DFT results

Task: estimate the HSE06 hybrid DFT result for tetragonal Ag2LaGeSi (space group I4mm, No. 107) ((001)-plane biaxial strain: +2.4%) (remark: without LO-TO splitting).
Answer: top optical phonon 356 cm⁻¹